Task: estimate the optB88-vdW result for Sc2TiZn6(10-10) surface (P6/mmm) (d_slab = 19.2 Å) (remark: doubtful: it includes the strain energy of another functional's geometry).
Answer: surface energy 1.94 J/m2

Task: estimate the optB88-vdW result for SrGeF6(11-20) surface (R-3m) (d_slab = 3.6 Å).
Answer: surface energy 0.50 J/m2

Task: estimate the hybrid DFT (HSE06) result for the (11-20) surface of SrCaNF (R3m) (9.0 Å film).
Answer: surface energy 1.06 J/m2

Q: What does hybrid DFT (HSE06) give for LaIrAs2(11-20) surface (R-3m) (d_slab = 4.1 Å) (remark: doubtful: it includes the strain energy of another functional's geometry)?
A: The surface energy is 1.15 J/m2.

Q: What does optB86b-vdW give for the (311) surface of PaO2 (Fm-3m) (8.1 Å film) (remark: doubtful: it includes the strain energy of another functional's geometry)?
A: The surface energy is 2.09 J/m2.

Q: What does hybrid DFT (HSE06) give for La3Cu(110) surface (P4/mmm) (d_slab = 10.3 Å) (remark: doubtful: it includes the strain energy of another functional's geometry)?
A: The surface energy is 0.69 J/m2.

Q: What does PET-OMAD-S (machine-learned potential) give for ordered InP0.5As0.5(110) surface (P4/mmm) (d_slab = 13.9 Å)?
A: The surface energy is 0.38 J/m2.

Q: What does DFT (r2SCAN) give for BaSe3(001) surface (Cmcm) (d_slab = 8.8 Å)?
A: The surface energy is 0.25 J/m2.